bare Ir(111), C atom (bonded to H, O and 2 C) of intact adsorbed iPrOH, coverage 0.98 per nm² / r²SCAN on r²SCAN+rVV10 geometries / Bader effective charge of carbon in the ground state 0.42 e / Bader charge on C in the core-hole state, including the charge of the hole -0.63 e / gain in QTAIM electron population of the adsorbate due to the core hole (exaggerates the charge transfer) 0.38
tetragonal Al2Cu (space group I4/mcm), pair of Ti atoms, each substituting for Al,, θ phase structure, 96-site supercell, 2.92 Å apart, on lattice sites 2.85 Å apart, sharing 2 host neighbours / RPBE on rescaled r²SCAN geometries (remark: not checked against measurements) / binding energy of the complex (positive if association is favoured) 0.123 eV
the reaction 3/4 [Al(N(CH3)2)3]2(g) + IrCl(CO)3(g) → IrAl(s) + 1/2 Al(N(CH3)2)Cl2(g) + 4 CH3NCH2(g) + 3 CO(g) + 2 H2(g) / optB88-vdW//rev-vdW-DF2 (remark: this method missed its lab check, putting depositions too far uphill) / reaction energy (electronic) 6.43 eV / Gibbs free energy of reaction at 200 °C and 1 bar partial pressure of each gas -0.05 eV / Gibbs free energy of reaction at 300 °C and 1 bar partial pressure of each gas -1.22 eV / Gibbs free energy of reaction at 400 °C and 1 bar partial pressure of each gas -2.37 eV
InP (F-43m) with Si replacing 1.56% of the P atoms (3.1×10²⁰ cm⁻³), periodic array of neutral dopants, at the undoped r2SCAN+rVV10 lattice, no spin-orbit coupling / TASK on r²SCAN geometries (remark: the same calculation in HSE06 missed its lab check) / calculated band-gap change ΔEg for jellium hole doping of the pure host to the same carrier concentration 0.007 eV / upward shift of the absorption onset energy (pristine host, same hole density, uniform neutralising background) 0.220 eV / hole optical mass in the jellium-doped pure host at equal carrier density 0.488 m_0 / unscreened ħω_p (undoped host, same hole concentration in jellium) 0.931 eV
polar orthorhombic (Pca21) Hf0.5Zr0.5O2 with Al on 6.25% of the cation sites and compensating vacancies on 1.56% of the O sites, (111) film at -1% biaxial strain, one quasi-random Hf15Zr15Al2O63 cell / r²SCAN+rVV10 / density 8.059 g/cm^3 / effective frequency of the polar phonons 284 cm⁻¹
RhSi deposition by thermal ALD on (011)-oriented, silicon-terminated RhSi (isostructural with MnP, b < a < c) exposed to dicarbonyl(η5-cyclopentadienyl)rhodium and then SiH4 in each cycle, doses: 10 Pa for 2 s then 100 Pa for 10 s, with 5 s purges / a mean-field microkinetic model on optB88-vdW//rev-vdW-DF2 (worse than guessing on published processes) (remark: this model missed its lab check; the model has no sink for the precursor's carbon, so any that stays limits growth; self-limited growth) / net growth per cycle (GPC) of Rh at 400 °C 8.2 atoms/nm² / net growth per cycle (GPC) of Si at 400 °C 11 atoms/nm²
bare Co(0001) slab, C atom (in C2H5; bonded to 2 H and C, and to 3 Co of the surface) of reacted EtI (split into C2H5 (on Co) and I (on Co)), coverage 1.19 per nm² / r²SCAN ΔSCF on r²SCAN+rVV10 geometries (remark: its lab check passed, but had no case like this; other products may be lower) / carbon 1s electron binding energy below the Fermi level after calibration against a single experimental peak 284.10 eV
pseudomorphic Mo on V(110) / r²SCAN+rVV10 in VASP (remark: this method missed its lab check on wetting; the program warned about an electronic state; the slab's magnetism may be an artefact) / binding energy per atom of the first monolayer relative to free atoms (positive = bound) 6.05 eV / subsurface burial energy of the first monolayer, per atom (negative if burial is favored) 0.11 eV
amorphous In-Ga-Zn oxide (In:Ga:Zn = 1:3:2), O atom (bonded to 1 In and 3 Zn at 1.95 to 2.12 Å), defect-free, quenched sample 7 / r²SCAN with semicore states (remark: such values missed their lab check; a learned potential made the glass; the sign means little, as η is near 1) / electric quadrupole coupling constant C_Q of the O-17 nucleus 2.13 MHz
SiO2 on strain-relaxed Si0.5Ge0.5(001), Ge atom (bonded to 2 Si at 2.41 to 2.47 Å and 1 Ge at 2.50 Å; 0.0 Å from the defect's centre; 1.0 Å into the Si0.5Ge0.5 from the interface) at a Ge dangling bond (backed by two Si and one Ge) (charge -1; 1.0 Å into the Si0.5Ge0.5 from the interface) in a stack / HSE06 ΔSCF (remark: atoms' shifts narrowly missed their lab check; one small model of the interface; the alloy is an ordered stand-in) / ΔBE (Ge 2p, same atom, with defect minus without) -1.31 eV
SiO2 on the polar faces of 4H-SiC (model 3), Si atom (bonded to 3 C at 2.00 to 2.02 Å; 0.0 Å from the defect's centre; 0.4 Å into the 4H-SiC from the interface at the Si face (0001) of 4H-SiC) at a Si dangling bond (backed by three C) (charge -1; 0.4 Å into the 4H-SiC from the interface at the Si face (0001) of 4H-SiC) in a stack / r²SCAN ΔSCF on HSE06 geometries (remark: atoms' shifts narrowly missed their lab check; one small model of the interface; the frozen core made Si's shifts 12% too large in test molecules) / Si 2p core-level shift relative to the mean binding energy inside defect-free 4H-SiC -2.18 eV
amorphous Al2O3 film surface with an areal OH density of 7.2/nm², reaction WF6 → WF5* + F*, 1.11 nm² cell, gas at 10 Pa / transition-state theory on rev-vdW-DF2//r²SCAN+rVV10 (remark: this method missed its lab check on sticking probabilities; a higher saddle may lie on the way; includes a surface proton's move; one patch of a glass that a learned potential made; other bonds change too; the product can fall back, so it assumes a further step that takes 1 s; the saddle may be that of another motion; the slab has a lower form) / base-10 logarithm of the per-site net rate in s⁻¹ at 150 °C, assuming no competing reactions -0.2 / base-10 logarithm of the per-site net rate in s⁻¹ at 250 °C, assuming no competing reactions -2.0 / base-10 logarithm of the per-site net rate in s⁻¹ at 350 °C, assuming no competing reactions -3.8 / base-10 logarithm of the per-site net rate in s⁻¹ at 450 °C, assuming no competing reactions -5.1
CO-precovered Ru(0001) (3.9 CO per nm²) with adsorbed RuO, 1.02 nm² cell / rev-vdW-DF2 / shortest ruthenium-ruthenium bond from adsorbate to surface 2.35 Å / nearest-neighbour O_ads–Ru_surf distance 1.99 Å / r(Ru–O) within the adsorbate 1.98 Å
Mo(110) with 5.4 Cl per nm² on its terrace, etch step *MoO2 + *Cl → MoO2Cl(g) (the Mo is an adatom, and takes Cl from the terrace), 1.12 nm² cell / r²SCAN+rVV10 (remark: not checked against measurements; a lower path may exist; the product is barely a minimum) / reverse activation energy from the adsorbed products 0.02 eV
4H-SiC (space group P63mc), F incorporated on the C sublattice complexed with a C vacancy defect, 4H polytype, charge +3, on the C site with 4 Si at 1.89 Å and the C site with 4 Si at 1.88 to 1.90 Å, atom: C with 4 Si at 1.84 to 1.92 Å, 3.0 Å from the defect / PBEsol ΔSCF on r²SCAN geometries (remark: such values missed their lab check) / C 1s BE shift referenced to the same crystallographic site in the pristine host 1.38 eV / C 1s core-level binding energy shift relative to the average over C sites in the perfect crystal 1.36 eV
amorphous InGaZnO4 of low density (5.53 g/cm³), O atom (bonded to 1 In, 1 Ga and 2 Zn; 3.10 Å from the defect) at interstitial H (charge -1; as a hydroxyl; nearest metals Ga at 2.4 Å, Zn at 2.5 Å, In at 3.1 Å, Ga at 3.4 Å and Zn at 3.6 Å) / HSE06 on r²SCAN geometries (remark: such values missed their lab check; a learned potential made the glass; metals trap two of the electrons, and in HSE06 such forms are almost never as stable as charge +1; includes a lasting rearrangement of the glass) / electric quadrupole coupling constant C_Q of the O-17 nucleus 4.25 MHz
freestanding Hf0.5Zr0.5O2 membrane with (011) faces and 12 cation layers, derived from the polar oIII polymorph (Pca2_1), polar axis c, Hf and Zr in alternate planes, bare, faces named by its polarization as cut / r²SCAN+rVV10 (remark: not checked against measurements; the film left that phase as it relaxed, and what it became depends on the search) / interlayer separation Δz between cation planes 1 and 2 (plane 1 at the positive polar surface) 1.137 Å / interlayer separation Δz between cation planes 2 and 3 (plane 1 at the positive polar surface) 2.490 Å / interlayer separation Δz between cation planes 3 and 4 (plane 1 at the positive polar surface) 1.298 Å / interlayer separation Δz between cation planes 4 and 5 (plane 1 at the positive polar surface) 2.355 Å / interlayer separation Δz between cation planes 5 and 6 (plane 1 at the positive polar surface) 1.351 Å / interlayer separation Δz between cation planes 6 and 7 (plane 1 at the positive polar surface) 2.326 Å
gas-phase reaction AlH(CH3)Cl → Al(CH2)Cl + H2 / rev-vdW-DF2//PBE0-D3(BJ) (remark: not checked against measurements) / reaction enthalpy ΔrH at T = 298 K 273.1 kJ mol⁻¹
gas-phase dissociation MoO(OMe) → Mo(OMe) + O / PBE0-D3(BJ)//ωB97X-D3(BJ) (remark: not checked against measurements) / D_0 6.50 eV
orthorhombic ZrO2 (space group Pca21), Sb incorporated on the Zr sublattice / DFT-r2SCAN / Bader charge on Sb for defect charge state q = +1 3.06 e / Bader charge on Sb for defect charge state q = -1 2.08 e
F_O defect in a-In-Zn-O (In/Zn = 5/1), at an O site originally bonded to In at 2.04 Å, In at 2.06 Å, In at 2.08 Å, Fermi level at the conduction band minimum, against ½F2 and ½O2 / HISS (remark: a learned potential made the glass; not checked against measurements; one site in one model; the ion has left its site, so it's more like an interstitial near a neutral vacancy) / energy required to form the defect in charge state -1 -0.06 eV
aqueous conversion of [Cu(C6H4O2)(H2O)2] (distorted tetrahedral, doublet, ligand bound by 2 phenolic O) to [Cu(C6H4O2)(H2O)] (T-shaped, doublet, ligand bound by 2 phenolic O), balanced by liquid water; ligand, in any protonation state: catecholate / r²SCAN-D4/SMD//B3LYP-D4 with no outer waters (remark: not checked against measurements; a ligand is largely a radical, so the oxidation state is only formal) / standard Gibbs energy change at 25 °C 11.1 kJ mol⁻¹
amorphous In-Ga-Zn oxide (In:Ga:Zn = 1:2:1), O atom (neighbours Ga at 1.87 Å (which has 3 O), Zn at 1.96 Å (4 O), Zn at 2.08 Å (4 O), In at 2.18 Å (6 O); 2.85 Å from the defect) at an O vacancy (charge +1; the missing O was bonded to 3 Ga; nearest metals Ga at 1.8 Å, Ga at 1.9 Å, Ga at 2.1 Å, Zn at 2.7 Å and Ga at 3.6 Å) / LAK on r²SCAN geometries (remark: not checked against measurements; a learned potential made the glass; this form is never the stable one in HSE06) / A_iso(¹⁷O) -60.4 MHz / smallest-magnitude principal value of the ¹⁷O hyperfine tensor -49.2 MHz / principal ¹⁷O hyperfine coupling constant of intermediate magnitude -49.3 MHz / ¹⁷O hyperfine principal value (largest in magnitude) -82.6 MHz
SiMe3(NEt2) adsorbed on TiN(111), with a full layer of O in the places of the next N, and H on one O in three, coverage 1.08 per nm², intact / r²SCAN+rVV10 (remark: an idealized termination) / Q_Bader(adsorbate), net 0.11 e / Δφ upon adsorption -0.45 eV